{"compound": "epsilon-ditungsten carbide", "system": "lead at the tungsten position (Pb_W), 1/18 substitution", "method": "r2SCAN", "density of states within about 0.4 eV of the Fermi level [states/eV per atom]": 0.479}